First-principles data

Li₃NbO₄ (space group Pmn2₁, orthorhombic) by HISS => calculated Eg (direct) 8.129 eV
(100) Pb₂SeTe surface (space group Pmn2₁, orthorhombic), 9.1 Å film by HISS => electron affinity χ 3.66 eV
ZnMoO₄ (space group C2/c, monoclinic), two-dimensional (2D) nanosheet, 2 layers by rVV10 => cleavage energy Ecl 0.45 J/m2
CuSO₄, substitutional Cl impurity at the O site (1-fold site) in a sheet, 1 in 16 by r²SCAN (remark: not the ground state) => energy of substitution 1.10 eV
(110) BaAu₂ surface (space group I4₁/amd, tetragonal), 9.4 Å film by r²SCAN (remark: doubtful) => D(E) averaged from about 0.2 eV below to about 0.2 eV above EF 0.335 states/eV per atom
TiPt₇ (space group C2/m, monoclinic) by HSE => D(E) averaged from about 0.4 eV below to about 0.4 eV above EF 0.594 states/eV per atom
Cd₂HgSeTe₂ (space group Cm, monoclinic), neutral vacant Cd site (next to 2 Se and 2 Te), 36-atom cell, from the pure elements by HSE (remark: doubtful: it includes the strain energy of another functional's geometry) => ΔEf 3.51 eV
Y2Sc5InN8 (space group R3m), neutral Sc vacancy (site 2 of 5), 48-atom cell by r2SCAN+rVV10 (remark: doubtful: the moment doesn't fit the electron count, so bands are partly filled on this k-mesh) => net μ_spin per cell 2.125 Bohr magnetons, maximum local spin moment 0.380 Bohr magnetons
Sc₂Zr₂BiAs (space group I4mm, tetragonal), substitutional Sn impurity at the Bi site, 1 in 5 by r²SCAN => unit-cell edge length a 4.094 Å, unit-cell parameter c 15.75 Å, doped-site bond distance d_avg, averaged over the 9 nearest neighbours 2.989 Å, change in average atomic volume -0.304 %
(100) BaCuAs surface (space group I4₁md, tetragonal), 6.6 Å film by r²SCAN => vacuum work function 3.19 eV
Ga₂Al₅As₄Sb₃ (space group R3m, rhombohedral), neutral vacant Al site (site 4 of 5), 42-atom cell by GGA-PBEsol (remark: doubtful: it relaxed to a cell whose proportions differ from the given one's by over 8%) => net μ_spin per cell 0.558 Bohr magnetons, maximum local spin moment 0.081 Bohr magnetons
Ca₃YAl₈ (space group P3m1, trigonal), substitutional Ti impurity at the Ca site (next to 12 Al and 4 Ca), 1 in 9 by GGA-PBEsol => energy of substitution 0.80 eV
MgScRhPt (space group F-43m), (110) surface, 6.7 Å film by MS-B86bl => vacuum work function 4.07 eV
body-centered tetragonal In by GGA-PBEsol => D(E) averaged from about 0.4 eV below to about 0.4 eV above EF 0.415 states/eV per atom
InSiTe₃ (space group P3̄1m, trigonal), two-dimensional (2D) nanosheet, 2 layers by r2SCAN+D4 => electron affinity χ 4.46 eV
(010) TiMo₃ surface (space group P2₁/m, monoclinic), 6.6 Å film by GGA-PBEsol => vacuum work function 4.69 eV
(100) HfCuSi₂ surface (space group P4/nmm, tetragonal), 9.1 Å film by GGA-PBEsol => D(E) averaged from about 0.2 eV below to about 0.2 eV above EF 0.506 states/eV per atom
(110) CrRh surface (space group P4/mmm, tetragonal), 7.4 Å film by GGA-PBEsol (remark: doubtful) => D(E) averaged from about 0.2 eV below to about 0.2 eV above EF 1.476 states/eV per atom, spin polarization P close to the Fermi level 2.73 %, maximum local spin moment 2.460 Bohr magnetons
D019 Fe₃Sn (space group P6₃/mmc, hexagonal), substitutional Zn impurity at the Fe site, 1 in 18 by GGA-PBEsol => energy of substitution 0.46 eV
(311) L12 MnNi₃ surface, 6.3 Å film by HISS => net magnetic moment μ 1.65 Bohr magnetons per atom
TiWN (space group I4₁md, tetragonal), substitutional P impurity at the N site, 1 in 10 by r²SCAN => energy of substitution 3.55 eV
(010) Bi₂InS₄I surface (space group C2/m, monoclinic), 7.9 Å film by DFT-LDA (remark: doubtful: it includes the strain energy of another functional's geometry) => E_surf 0.48 J/m2
(110) MnFe₄PtNi₄ surface (space group P4mm, tetragonal), 5.4 Å film by r²SCAN => D(E) averaged from about 0.2 eV below to about 0.2 eV above EF 0.730 states/eV per atom, spin polarization P close to the Fermi level -51.21 %, maximum local spin moment 4.324 Bohr magnetons
ScVFe₄ (space group F4̄3m, cubic), neutral vacant Fe site, 24-atom cell, from the pure elements by SevenNet-l3i5 (machine-learned potential) => ΔEf 1.36 eV
AuAgPd2In2 (space group Cm) by r²SCAN => average volume per atom 17.5 Å^3/atom
MgLaZn (space group P-62m), (10-10) surface, 6.4 Å film by GGA-PBEsol (remark: doubtful) => D(E) averaged from about 0.2 eV below to about 0.2 eV above EF 1.107 states/eV per atom
Sc₂MnNi₂ (space group C2/m, monoclinic), neutral vacant Mn site, 30-atom cell by GGA-PBEsol => D(E) averaged from about 0.4 eV below to about 0.4 eV above EF 0.961 states/eV per atom, spin polarization P close to the Fermi level -5.17 %, net μ_spin per cell 2.946 Bohr magnetons, maximum local spin moment 2.954 Bohr magnetons
Ba₂MgGe₂O₇ (space group P4̄2₁m, tetragonal), substitutional In impurity at the Ge site, 1 in 4 by r²SCAN => unit-cell edge length a 8.452 Å, unit-cell parameter c 5.626 Å, doped-site bond distance d_avg, averaged over the 4 nearest neighbours 2.038 Å, change in average atomic volume 2.700 %
Sc₄TeSe₃Cl₄ (space group Fmm2, orthorhombic) by HSE06+D3 => ScSeCl–ScTeCl mixing energy (Pmmn endmembers as reference) 11.69 meV atom⁻¹
HfTaS3Se (space group Pm), sheet, 1 layer by HSE06+D3(BJ) (remark: doubtful) => D(E) averaged from about 0.2 eV below to about 0.2 eV above EF 0.311 states/eV per atom
VSnS4 (space group P2/c) by PBEsol+DMFT => max. long-lived d moment (PM state) 0.825 Bohr magnetons, maximum instantaneous local moment of a d shell 1.896 Bohr magnetons
(110) KNa₂P surface (space group Fm3̄m, cubic), 7.6 Å film by GGA-PBEsol => valence band maximum below the vacuum level 3.10 eV